NbCr₂InB₄ (space group No. 47) by DFT-PBEsol → mean atomic volume 10.1 A^3/atom